Computed values

## a-As19Ge6Se75
r2SCAN+rVV10 results
remark: a learned potential made the glass
harmonic heat capacity at 100 K: 0.225 J/g·K
harmonic heat capacity at 150 K: 0.267 J/g·K
harmonic heat capacity at 200 K: 0.287 J/g·K
harmonic heat capacity at 250 K: 0.298 J/g·K
harmonic heat capacity at 300 K: 0.304 J/g·K
harmonic heat capacity at 400 K: 0.311 J/g·K